Relaxed structures from a DFT study of an adatom of Si on free-standing monolayer InSe

They can include metastable forms and reference structures, such as a clean host or a free molecule. Learned potentials proposed many of the starting structures, and made any amorphous part.

A slab (In72Se72Si, charge +2), relaxed in HSE06:
145
Lattice="24.2335 0 0 -12.1167 20.9868 0 0 0 21" pbc="T T F"
Se 0.008 2.463 7.178
Se -9.979 19.762 7.177
Se 9.993 19.76 7.167
Se 4.076 2.353 7.333
Se 20.171 2.356 7.324
Se 12.126 16.289 7.324
Se 8.099 2.335 7.389
Se 12.123 2.332 7.398
Se 16.148 2.337 7.384
Se 6.073 5.846 7.389
Se 10.107 5.835 7.396
Se 14.14 5.835 7.395
Se 18.175 5.847 7.385
Se -2.021 5.864 7.375
Se 2.036 5.862 7.378
Se -4.032 9.339 7.4
Se 0.008 9.345 7.391
Se 4.048 9.338 7.402
Se 8.082 9.332 7.398
Se 12.124 9.328 7.395
Se 16.166 9.333 7.396
Se -6.045 12.825 7.4
Se -2.01 12.83 7.401
Se 2.026 12.83 7.402
Se 6.061 12.825 7.4
Se 10.098 12.815 7.384
Se 14.152 12.815 7.385
Se -8.049 16.304 7.375
Se -4.02 16.321 7.391
Se 0.008 16.326 7.402
Se 4.036 16.321 7.388
Se 8.065 16.304 7.372
Se -6.021 19.818 7.378
Se -2.006 19.823 7.402
Se 2.021 19.823 7.4
Se 6.036 19.819 7.372
In 0.004 0.002 8.007
In 4.064 0.013 8.535
In 20.186 0.015 8.524
In 2.044 3.513 8.535
In 22.203 3.513 8.53
In 10.106 17.473 8.523
In 14.144 17.471 8.529
In 16.139 0.013 8.646
In 6.1 3.521 8.627
In 18.148 3.522 8.622
In -4.051 7.017 8.648
In 0.007 7.024 8.63
In -8.065 13.969 8.648
In 8.081 13.97 8.646
In 12.124 13.954 8.622
In -6.03 17.48 8.63
In 6.047 17.482 8.626
In 8.11 0.012 8.651
In 12.125 0.007 8.66
In 10.117 3.51 8.653
In 14.131 3.51 8.651
In 4.066 7.017 8.651
In 8.098 7.006 8.653
In 12.124 6.999 8.655
In 16.149 7.006 8.651
In -6.054 10.496 8.66
In -2.012 10.505 8.657
In 2.028 10.504 8.657
In 6.069 10.496 8.66
In 10.106 10.482 8.651
In 14.143 10.482 8.651
In -4.025 13.991 8.657
In 0.008 13.995 8.659
In 4.042 13.992 8.655
In -2.006 17.49 8.657
In 2.022 17.49 8.655
In -0.001 -0.001 10.773
In 4.142 0.101 11.348
In 20.112 0.103 11.337
In 2.159 3.536 11.348
In 22.088 3.536 11.343
In 10.145 17.365 11.337
In 14.107 17.36 11.342
In 16.149 0.015 11.449
In 6.132 3.54 11.432
In 18.117 3.54 11.427
In -4.049 7.01 11.45
In 0.007 7.005 11.426
In 12.125 13.919 11.427
In -8.07 13.975 11.45
In 8.088 13.977 11.449
In -6.046 17.49 11.426
In 6.065 17.492 11.42
In 8.103 0.013 11.453
In 12.125 0.007 11.463
In 10.122 3.51 11.455
In 14.128 3.51 11.453
In 4.063 7.01 11.453
In 8.101 7.01 11.456
In 12.124 6.999 11.457
In 16.147 7.009 11.453
In -6.053 10.496 11.462
In -2.01 10.499 11.457
In 2.026 10.499 11.458
In 6.069 10.497 11.463
In 10.104 10.479 11.453
In 14.144 10.479 11.453
In -4.029 13.996 11.457
In 0.009 13.996 11.46
In 4.046 13.997 11.456
In -2.011 17.491 11.458
In 2.028 17.491 11.456
Se 0.006 2.132 12.444
Se -10.267 19.926 12.444
Se 10.281 19.926 12.455
Se 8.092 2.339 12.712
Se 12.125 2.335 12.72
Se 16.157 2.339 12.709
Se 4.075 2.352 12.684
Se 20.173 2.352 12.679
Se -2.001 5.785 12.672
Se 2.014 5.786 12.675
Se 6.072 5.838 12.712
Se 10.106 5.834 12.716
Se 14.143 5.834 12.714
Se 18.176 5.838 12.709
Se -4.027 9.324 12.715
Se 0.008 9.309 12.708
Se 4.042 9.325 12.716
Se 8.085 9.332 12.72
Se 12.124 9.33 12.714
Se 16.163 9.331 12.718
Se -6.055 12.837 12.714
Se -2.013 12.829 12.715
Se 2.031 12.829 12.714
Se 6.072 12.839 12.714
Se 10.105 12.822 12.709
Se 14.144 12.822 12.709
Se -4.051 16.338 12.708
Se 0.01 16.33 12.714
Se 4.069 16.34 12.704
Se 12.124 16.294 12.679
Se -8.107 16.361 12.672
Se 8.126 16.366 12.667
Se -6.099 19.838 12.675
Se -2.02 19.825 12.716
Se 2.039 19.825 12.714
Se 6.12 19.841 12.668
Si 0.01 0.006 13.833

A slab (In72Se72Si, charge +1, net moment 1 μB), relaxed in HSE06:
145
Lattice="24.2335 0 0 -12.1167 20.9868 0 0 0 21" pbc="T T F"
Se -10.04 19.775 7.03
Se 4.037 2.324 7.133
Se 8.068 2.322 7.135
Se 12.098 2.321 7.127
Se 16.124 2.323 7.111
Se 20.15 2.344 7.061
Se -0.018 2.365 7.07
Se -2.031 5.845 7.109
Se 10.082 5.823 7.14
Se 14.116 5.827 7.125
Se 18.155 5.84 7.111
Se -4.044 9.326 7.128
Se 0.002 9.316 7.142
Se 12.103 9.323 7.139
Se 16.143 9.329 7.126
Se -6.056 12.812 7.128
Se -2.014 12.81 7.136
Se 2.023 12.809 7.149
Se 14.128 12.818 7.134
Se -8.063 16.297 7.113
Se -4.027 16.303 7.125
Se 0.004 16.305 7.136
Se 4.037 16.306 7.143
Se 12.11 16.309 7.132
Se -6.04 19.801 7.113
Se -2.019 19.805 7.128
Se 2.006 19.805 7.129
Se 6.027 19.803 7.109
Se 10.048 19.8 7.071
Se 2.018 5.817 7.162
Se 6.05 5.822 7.152
Se 4.037 9.312 7.159
Se 8.068 9.319 7.154
Se 6.058 12.814 7.159
Se 10.088 12.816 7.151
Se 8.076 16.31 7.161
In -12.093 20.959 8.147
In 20.151 0.021 8.309
In 18.133 3.508 8.348
In 22.163 3.504 8.309
In -10.079 17.465 8.346
In -8.059 20.962 8.346
In 2.007 3.473 8.359
In 6.064 3.491 8.396
In 10.089 3.491 8.39
In 14.111 3.496 8.376
In -0.014 6.992 8.389
In 4.043 6.988 8.416
In 8.074 6.988 8.406
In 12.103 6.99 8.391
In 16.132 6.998 8.375
In 20.173 6.998 8.373
In -2.024 10.483 8.391
In 2.017 10.483 8.407
In 6.054 10.482 8.414
In 10.09 10.48 8.405
In 14.125 10.484 8.389
In 18.166 10.484 8.384
In -4.035 13.974 8.385
In 0 13.977 8.396
In 4.035 13.978 8.407
In 8.074 13.971 8.415
In 12.113 13.97 8.394
In 16.159 13.97 8.381
In -6.044 17.467 8.37
In -2.015 17.474 8.386
In 2.014 17.477 8.392
In 6.043 17.483 8.389
In 10.1 17.492 8.358
In -4.03 20.974 8.382
In -0.008 20.978 8.385
In 4.014 20.984 8.374
In -11.981 20.896 10.922
In 20.086 0.083 11.105
In 22.076 3.529 11.105
In -10.06 17.454 11.148
In -8.041 20.951 11.148
In 16.128 0 11.176
In 2.127 3.497 11.174
In 6.082 3.488 11.197
In 10.094 3.491 11.19
In 14.108 3.498 11.176
In 18.111 3.521 11.151
In -0.014 6.977 11.186
In 4.043 6.985 11.217
In 8.075 6.987 11.207
In 12.104 6.989 11.191
In 16.13 6.999 11.175
In 20.168 6.998 11.175
In -2.022 10.478 11.191
In 2.014 10.479 11.206
In 6.055 10.482 11.215
In 10.092 10.48 11.206
In 14.129 10.48 11.189
In 18.167 10.482 11.184
In -4.033 13.972 11.185
In 0.001 13.977 11.196
In 4.036 13.982 11.206
In 8.078 13.972 11.216
In 12.125 13.955 11.196
In 16.163 13.967 11.181
In 10.139 17.376 11.173
In -6.038 17.464 11.17
In -2.012 17.473 11.186
In 2.019 17.478 11.192
In 6.055 17.49 11.186
In -4.026 20.972 11.182
In -0.006 20.979 11.185
Se -0.103 2.225 12.291
Se 10.127 19.944 12.29
Se 8.081 2.311 12.449
Se 12.108 2.321 12.443
Se 16.132 2.331 12.427
Se 20.134 2.353 12.431
Se -2.042 5.8 12.425
Se 14.125 5.823 12.439
Se 18.152 5.83 12.426
Se -4.046 9.313 12.442
Se 16.148 9.32 12.442
Se -6.056 12.811 12.441
Se -2.018 12.807 12.447
Se 14.144 12.813 12.448
Se -8.066 16.309 12.427
Se -4.032 16.305 12.438
Se 0.005 16.31 12.447
Se 12.158 16.311 12.449
Se -10.1 19.809 12.386
Se -6.052 19.797 12.428
Se -2.018 19.805 12.442
Se 2.016 19.813 12.443
Se 6.06 19.835 12.426
Se 4.058 2.281 12.45
Se 1.999 5.786 12.453
Se 6.055 5.808 12.465
Se 10.092 5.817 12.453
Se -0.008 9.297 12.45
Se 4.03 9.31 12.469
Se 8.074 9.316 12.466
Se 12.114 9.318 12.452
Se 2.018 12.812 12.458
Se 6.057 12.821 12.469
Se 10.102 12.818 12.464
Se 4.049 16.324 12.451
Se 8.094 16.342 12.453
Si 23.221 0.569 13.97

A slab (In72Se72Si, charge +1, net moment 1 μB), relaxed in HSE06:
145
Lattice="24.2335 0 0 -12.1167 20.9868 0 0 0 21" pbc="T T F"
Se 10.029 19.781 7.028
Se 8.097 2.33 7.11
Se 12.125 2.328 7.125
Se 16.155 2.329 7.134
Se 20.186 2.331 7.133
Se 0.006 2.372 7.07
Se 4.072 2.351 7.059
Se 6.067 5.847 7.111
Se 10.106 5.834 7.123
Se 14.14 5.83 7.139
Se 2.02 5.852 7.109
Se -0.013 9.323 7.142
Se 4.033 9.333 7.128
Se 8.079 9.336 7.126
Se 12.12 9.33 7.139
Se -2.034 12.816 7.148
Se 2.003 12.817 7.135
Se 6.045 12.819 7.127
Se 10.095 12.825 7.134
Se -4.049 16.313 7.141
Se -0.015 16.312 7.135
Se 4.017 16.31 7.124
Se 8.052 16.304 7.113
Se 12.112 16.316 7.132
Se -10.06 19.806 7.07
Se -6.039 19.81 7.107
Se -2.017 19.812 7.127
Se 2.008 19.812 7.127
Se 6.03 19.808 7.113
Se -2.029 5.823 7.162
Se 18.173 5.829 7.151
Se -4.048 9.319 7.159
Se 16.154 9.326 7.154
Se -6.07 12.821 7.158
Se 14.134 12.823 7.15
Se -8.088 16.317 7.16
In 12.081 20.966 8.145
In 4.071 0.028 8.308
In 2.06 3.511 8.309
In 6.089 3.515 8.348
In 10.067 17.473 8.346
In 8.049 20.969 8.346
In 8.092 0.004 8.372
In 12.114 -0.002 8.383
In 10.112 3.503 8.374
In 14.134 3.498 8.388
In 18.159 3.498 8.395
In 22.216 3.48 8.36
In 0.003 6.998 8.389
In 4.05 7.005 8.373
In 8.09 7.005 8.374
In 12.119 6.997 8.389
In 16.149 6.995 8.405
In 20.18 6.995 8.415
In -2.028 10.49 8.406
In 2.013 10.49 8.391
In 6.056 10.491 8.384
In 10.097 10.491 8.388
In 14.132 10.487 8.404
In 18.168 10.489 8.414
In -4.046 13.985 8.405
In -0.012 13.984 8.395
In 4.024 13.981 8.385
In 8.063 13.977 8.381
In 12.109 13.977 8.394
In 16.148 13.978 8.414
In -6.054 17.489 8.387
In -2.026 17.484 8.39
In 2.004 17.481 8.384
In 6.033 17.474 8.37
In 14.122 17.499 8.359
In 4.019 20.981 8.381
In 11.967 20.9 10.918
In 4.135 0.089 11.104
In 2.145 3.535 11.105
In 10.05 17.461 11.148
In 8.03 20.959 11.148
In 8.094 0.007 11.173
In 12.111 -0.001 11.183
In 6.109 3.527 11.15
In 10.114 3.505 11.174
In 14.128 3.497 11.188
In 18.14 3.495 11.197
In 22.096 3.503 11.175
In 0.003 6.984 11.186
In 4.054 7.005 11.175
In 8.093 7.006 11.174
In 12.119 6.996 11.19
In 16.147 6.994 11.206
In 20.179 6.992 11.216
In -2.025 10.486 11.206
In 2.011 10.485 11.191
In 6.055 10.489 11.184
In 10.094 10.486 11.188
In 14.131 10.487 11.205
In 18.168 10.489 11.215
In -4.048 13.989 11.205
In -0.012 13.984 11.195
In 4.022 13.979 11.185
In 8.059 13.974 11.18
In 12.098 13.962 11.196
In 16.145 13.979 11.215
In 14.083 17.383 11.174
In -6.066 17.497 11.184
In -2.031 17.485 11.19
In 2 17.48 11.184
In 6.027 17.47 11.17
In 4.015 20.978 11.181
Se 0.091 2.229 12.29
Se -10.141 19.95 12.288
Se 8.09 2.338 12.424
Se 12.114 2.328 12.441
Se 16.141 2.318 12.448
Se 4.087 2.359 12.431
Se 2.031 5.807 12.425
Se 6.071 5.836 12.425
Se 10.097 5.829 12.437
Se 4.035 9.32 12.441
Se 8.074 9.327 12.441
Se 2.007 12.814 12.446
Se 6.045 12.818 12.441
Se 10.078 12.82 12.448
Se -4.061 16.331 12.449
Se -0.016 16.318 12.446
Se 4.021 16.312 12.438
Se 8.055 16.316 12.427
Se 12.064 16.318 12.449
Se -6.072 19.842 12.424
Se -2.027 19.82 12.44
Se 2.007 19.812 12.441
Se 6.041 19.804 12.427
Se 10.088 19.815 12.386
Se 20.164 2.288 12.45
Se -2.011 5.793 12.453
Se 14.13 5.823 12.452
Se 18.167 5.815 12.464
Se -4.042 9.318 12.468
Se -0.004 9.304 12.45
Se 12.109 9.325 12.451
Se 16.148 9.323 12.465
Se -6.068 12.828 12.468
Se -2.03 12.819 12.457
Se 14.12 12.825 12.463
Se -8.104 16.348 12.452
Si 1.004 0.578 13.972

A slab (In72Se72Si), relaxed in HSE06:
145
Lattice="24.2335 0 0 -12.1167 20.9868 0 0 0 21" pbc="T T F"
Se 8.073 2.335 7.228
Se 12.113 2.327 7.202
Se 16.139 2.317 7.183
Se 20.173 2.295 7.169
Se 0.07 2.37 7.216
Se -1.994 5.814 7.246
Se 6.083 5.843 7.218
Se 10.115 5.837 7.212
Se 14.153 5.833 7.203
Se 18.19 5.832 7.197
Se -4.027 9.307 7.244
Se 0.007 9.3 7.242
Se 4.04 9.322 7.226
Se 8.093 9.338 7.211
Se 12.138 9.338 7.208
Se 16.174 9.333 7.221
Se -6.061 12.824 7.243
Se -2.029 12.81 7.232
Se 2.005 12.801 7.234
Se 6.051 12.824 7.2
Se 10.109 12.836 7.2
Se 14.151 12.837 7.221
Se -8.09 16.343 7.244
Se -4.058 16.324 7.233
Se -0.025 16.309 7.223
Se 4.011 16.304 7.205
Se 8.055 16.315 7.179
Se 12.128 16.333 7.195
Se -6.079 19.841 7.243
Se -2.049 19.821 7.235
Se 1.989 19.806 7.205
Se 6.027 19.803 7.193
Se 10.054 19.819 7.167
Se -10.099 19.85 7.246
Se 3.986 2.388 7.415
Se 2.042 5.756 7.415
In 24.184 0.016 8.414
In 22.207 3.446 8.411
In 14.135 3.497 8.448
In 18.164 3.488 8.418
In 8.076 13.989 8.445
In 6.035 17.471 8.446
In 10.083 17.482 8.414
In 4.012 20.975 8.447
In 4.036 -0.002 8.543
In 8.06 0.011 8.5
In 12.099 -0.001 8.468
In 6.1 3.539 8.515
In 10.106 3.503 8.464
In -0.002 6.996 8.542
In 4.096 7.012 8.513
In 8.103 7.009 8.47
In 12.138 7.005 8.459
In 16.173 6.994 8.461
In 20.207 6.969 8.49
In -6.044 10.487 8.491
In -2.01 10.48 8.492
In 2.02 10.473 8.498
In 6.068 10.498 8.462
In 10.117 10.506 8.458
In 14.153 10.503 8.47
In -8.076 14.007 8.491
In -4.04 13.991 8.488
In -0.012 13.979 8.483
In 4.03 13.976 8.466
In 12.124 14.005 8.459
In -6.066 17.504 8.493
In -2.036 17.485 8.483
In 1.998 17.477 8.466
In 14.119 17.512 8.49
In 8.042 20.965 8.457
In 1.942 3.454 8.737
In 23.963 0.249 11.203
In 22.297 3.145 11.201
In 14.147 3.498 11.247
In 18.15 3.495 11.214
In 8.083 13.998 11.244
In 6.029 17.462 11.245
In 10.08 17.463 11.209
In 4.002 20.974 11.246
In 4.016 0.034 11.331
In 8.057 0.013 11.303
In 12.099 -0.001 11.267
In 10.143 3.508 11.263
In 6.182 3.556 11.3
In -3.967 6.886 11.287
In 0.019 6.962 11.33
In 8.129 7.025 11.271
In 12.153 7.01 11.257
In 16.186 6.994 11.261
In 4.153 7.077 11.297
In -6.029 10.469 11.292
In -2.009 10.471 11.292
In 2.021 10.47 11.301
In 6.09 10.528 11.261
In 10.129 10.516 11.256
In 14.161 10.507 11.27
In -8.085 14.029 11.292
In -4.043 13.99 11.286
In -0.014 13.978 11.282
In 4.029 13.976 11.265
In 12.131 14.016 11.259
In -6.074 17.51 11.293
In -2.038 17.484 11.282
In 1.997 17.476 11.265
In -10.158 17.607 11.287
In 8.003 20.941 11.267
In 2.092 3.543 11.606
Se -1.951 5.58 12.447
Se -10.283 20.006 12.447
Se 12.147 2.331 12.519
Se 16.155 2.319 12.496
Se 20.123 2.295 12.507
Se 10.144 5.843 12.515
Se 14.163 5.827 12.507
Se 18.19 5.795 12.513
Se -4.009 9.252 12.522
Se 12.14 9.34 12.515
Se 16.168 9.319 12.528
Se 8.112 9.361 12.514
Se -6.065 12.822 12.53
Se -2.03 12.81 12.539
Se 2.012 12.817 12.529
Se 10.108 12.849 12.505
Se 14.135 12.84 12.527
Se 6.073 12.851 12.517
Se -4.058 16.322 12.539
Se -0.016 16.314 12.529
Se 4.017 16.308 12.513
Se 8.066 16.325 12.494
Se -8.13 16.387 12.522
Se 12.093 16.351 12.511
Se -2.031 19.819 12.53
Se 1.996 19.81 12.514
Se 5.994 19.783 12.514
Se 10.027 19.766 12.504
Se 4.239 2.35 12.588
Se 8.16 2.344 12.557
Se 6.139 5.877 12.571
Se 2.137 6 12.585
Se -0.005 9.31 12.566
Se 4.091 9.395 12.556
Se -6.078 19.827 12.567
Si 23.174 1.712 13.581
Se 0.838 2.835 13.833

A slab (In72Se72Si, net moment 2 μB), relaxed in HSE06:
145
Lattice="24.2335 0 0 -12.1167 20.9868 0 0 0 21" pbc="T T F"
Se 4.072 2.349 7.017
Se 8.1 2.33 7.048
Se 0.009 2.365 7.027
Se 6.069 5.847 7.049
Se 8.064 16.311 7.047
Se -10.06 19.808 7.024
Se 6.042 19.813 7.048
Se 10.055 19.794 6.986
Se 12.128 2.33 7.058
Se 16.16 2.333 7.062
Se 20.187 2.33 7.056
Se -2.018 5.838 7.083
Se 2.025 5.847 7.057
Se 10.109 5.835 7.056
Se 14.145 5.832 7.066
Se 18.181 5.833 7.076
Se -4.037 9.325 7.084
Se -0.002 9.33 7.074
Se 4.04 9.332 7.064
Se 8.083 9.336 7.058
Se 12.124 9.331 7.065
Se 16.162 9.329 7.076
Se -6.058 12.826 7.084
Se -2.022 12.822 7.077
Se 2.015 12.823 7.067
Se 6.055 12.823 7.061
Se 10.102 12.827 7.063
Se 14.144 12.826 7.075
Se -8.068 16.317 7.083
Se -4.036 16.318 7.074
Se -0.003 16.318 7.067
Se 4.028 16.316 7.057
Se 12.114 16.315 7.057
Se -6.038 19.814 7.057
Se -2.013 19.817 7.064
Se 2.017 19.817 7.061
In 12.1 20.972 8.132
In 4.065 0.023 8.268
In 8.094 0.005 8.314
In 12.121 0.002 8.317
In 16.148 0 8.312
In 2.055 3.506 8.269
In 6.089 3.514 8.29
In 10.114 3.503 8.308
In 14.141 3.5 8.317
In 18.171 3.501 8.32
In 22.209 3.494 8.308
In -4.042 6.998 8.341
In 0.005 7.003 8.324
In 4.053 7.004 8.314
In 8.092 7.005 8.308
In 12.125 6.999 8.317
In 16.158 6.998 8.326
In -6.056 10.493 8.337
In -2.019 10.494 8.334
In 2.021 10.495 8.323
In 6.063 10.494 8.316
In 10.103 10.494 8.317
In 14.14 10.492 8.326
In -8.075 13.985 8.34
In -4.037 13.989 8.334
In -0.001 13.989 8.326
In 4.035 13.987 8.316
In 8.075 13.983 8.312
In 12.119 13.984 8.32
In -6.048 17.487 8.324
In -2.016 17.487 8.324
In 2.015 17.485 8.317
In 6.046 17.48 8.304
In 10.084 17.475 8.284
In 14.133 17.484 8.308
In 8.061 20.979 8.284
In 11.993 20.919 10.909
In 8.096 0.008 11.117
In 12.117 0.002 11.118
In 16.14 -0.002 11.113
In 4.116 0.073 11.069
In 2.12 3.529 11.07
In 6.107 3.527 11.092
In 10.114 3.505 11.109
In 14.132 3.5 11.118
In 18.15 3.499 11.122
In 22.146 3.516 11.138
In 0.001 6.992 11.124
In 4.054 7.008 11.116
In 8.092 7.008 11.109
In 12.121 6.999 11.118
In 16.151 6.997 11.128
In 20.185 7.004 11.143
In -6.059 10.494 11.139
In -2.021 10.492 11.135
In 2.018 10.492 11.124
In 6.06 10.493 11.117
In 10.097 10.49 11.118
In 14.134 10.49 11.127
In -4.041 13.991 11.135
In -0.003 13.989 11.126
In 4.031 13.986 11.117
In 8.069 13.98 11.113
In 12.105 13.971 11.122
In 16.158 13.979 11.142
In 14.118 17.425 11.138
In -6.061 17.493 11.124
In -2.022 17.489 11.125
In 2.01 17.485 11.117
In 6.039 17.479 11.105
In 10.067 17.469 11.087
In 8.042 20.972 11.087
Se 0.102 2.219 12.292
Se 10.086 19.817 12.334
Se -10.148 19.97 12.29
Se 8.095 2.34 12.364
Se 12.118 2.331 12.373
Se 16.143 2.324 12.377
Se 20.166 2.304 12.376
Se 4.092 2.364 12.37
Se -2.019 5.83 12.396
Se 2.031 5.821 12.367
Se 6.074 5.842 12.364
Se 10.101 5.832 12.367
Se 14.133 5.828 12.377
Se 18.169 5.823 12.384
Se -4.039 9.331 12.397
Se 0.002 9.318 12.381
Se 4.041 9.329 12.376
Se 8.078 9.33 12.373
Se 12.113 9.327 12.377
Se 16.152 9.326 12.385
Se -6.056 12.824 12.397
Se -2.02 12.825 12.386
Se 2.016 12.823 12.378
Se 6.053 12.823 12.372
Se 10.084 12.82 12.376
Se 14.127 12.824 12.384
Se -8.077 16.324 12.395
Se -4.046 16.33 12.382
Se -0.004 16.322 12.378
Se 4.03 16.318 12.37
Se 8.064 16.319 12.359
Se 12.078 16.315 12.375
Se -6.061 19.836 12.367
Se -2.017 19.822 12.377
Se 2.014 19.817 12.372
Se 6.046 19.812 12.36
Si 1.028 0.598 14.014

A slab (In72Se72Si), relaxed in HSE06:
145
Lattice="24.2335 0 0 -12.1167 20.9868 0 0 0 21" pbc="T T F"
Se 0.005 2.404 7.124
Se 14.229 12.744 7.07
Se 10.019 12.76 7.055
Se 16.147 2.307 7.246
Se 20.206 2.31 7.235
Se -2.006 5.838 7.217
Se 2.032 5.845 7.233
Se 6.054 5.809 7.25
Se 10.079 5.794 7.228
Se 14.131 5.793 7.207
Se 18.196 5.797 7.2
Se -4.008 9.318 7.21
Se 0.018 9.346 7.229
Se 4.045 9.336 7.231
Se 8.066 9.298 7.22
Se 12.111 9.291 7.179
Se 16.201 9.268 7.17
Se -6.03 12.805 7.22
Se -2.006 12.837 7.247
Se 6.052 12.835 7.236
Se 12.109 16.218 7.206
Se 4.029 2.31 7.264
Se 8.052 2.3 7.283
Se 12.094 2.303 7.258
Se 2.031 12.846 7.257
Se -8.124 16.29 7.28
Se -4.07 16.326 7.287
Se -0.012 16.333 7.281
Se 4.048 16.337 7.28
Se 8.12 16.347 7.339
Se -10.081 19.739 7.307
Se 10.076 19.716 7.307
Se -6.099 19.803 7.31
Se -2.053 19.809 7.291
Se 2.003 19.814 7.281
Se 6.048 19.813 7.275
In -0.004 0.052 8.297
In 16.163 6.96 8.444
In 10.101 10.504 8.421
In 14.166 10.46 8.385
In 12.119 13.765 8.361
In -2.005 3.506 8.456
In 2.013 3.51 8.47
In 6.041 3.49 8.52
In 10.079 3.481 8.511
In 14.119 3.482 8.489
In 18.172 3.485 8.473
In -4.038 6.992 8.461
In 0.008 7.015 8.473
In 4.051 7.011 8.491
In 8.079 6.985 8.491
In 12.11 6.976 8.453
In -2.01 10.499 8.483
In 2.035 10.506 8.494
In 6.072 10.497 8.48
In 18.187 10.468 8.451
In 8.122 13.945 8.46
In 16.142 13.926 8.47
In -4.043 13.975 8.505
In 0.005 13.993 8.517
In 4.054 13.995 8.518
In -6.123 17.45 8.537
In -2.047 17.476 8.541
In 2.014 17.483 8.535
In 6.066 17.487 8.543
In -0.026 20.971 8.532
In 4.023 20.979 8.525
In 8.082 20.97 8.486
In 10.225 17.361 8.59
In 14.063 17.383 8.625
In -8.112 20.979 8.553
In -4.074 20.962 8.553
In -0.024 0.222 11.049
In 12.342 14.037 11.143
In 16.155 6.969 11.241
In 14.172 10.424 11.183
In 10.165 10.588 11.227
In 16.126 0.007 11.326
In 20.067 0.149 11.283
In -2.017 3.546 11.262
In 6.06 3.533 11.322
In 10.077 3.49 11.31
In 14.111 3.493 11.289
In 18.142 3.534 11.272
In 2.02 3.555 11.279
In -4.039 7.001 11.26
In 0.011 7.035 11.271
In 4.064 7.035 11.289
In 8.105 7.034 11.289
In 12.106 6.985 11.251
In 18.193 10.449 11.251
In -2.007 10.505 11.283
In 2.048 10.517 11.294
In 6.1 10.521 11.279
In 16.189 13.87 11.286
In -4.038 13.979 11.304
In 0.016 13.994 11.316
In 4.082 14.006 11.316
In 8.167 14 11.262
In 13.706 16.576 11.316
In -6.197 17.447 11.332
In -2.069 17.473 11.34
In 2.009 17.485 11.334
In 6.067 17.512 11.335
In -0.036 20.975 11.331
In 4.036 0.096 11.364
In 10.182 17.492 11.433
In -4.092 20.962 11.354
Se -10.262 19.696 12.166
Se 10.13 19.998 12.439
Se -0.002 2.387 12.54
Se 16.146 2.351 12.549
Se 10.101 5.831 12.542
Se 14.13 5.83 12.515
Se 18.176 5.843 12.527
Se -2.009 5.859 12.52
Se 2.028 5.875 12.533
Se -4.017 9.313 12.526
Se 12.133 9.323 12.466
Se 16.176 9.276 12.492
Se 0.02 9.351 12.54
Se 4.075 9.361 12.544
Se 8.146 9.386 12.504
Se 14.187 12.671 12.505
Se -6.016 12.75 12.547
Se 6.132 12.852 12.533
Se 10.261 12.94 12.461
Se 8.054 2.329 12.577
Se 12.101 2.33 12.564
Se 4.014 2.412 12.602
Se 20.182 2.428 12.556
Se 6.078 5.873 12.553
Se -2.006 12.824 12.556
Se 2.052 12.84 12.56
Se -8.177 16.191 12.556
Se -4.112 16.311 12.561
Se -0.019 16.322 12.579
Se 4.05 16.337 12.583
Se 8.097 16.329 12.563
Se -6.139 19.797 12.602
Se -2.056 19.81 12.594
Se 2 19.823 12.584
Se 6.058 19.856 12.593
Se 12.004 17.185 13.379
Si 12.26 19.479 13.945
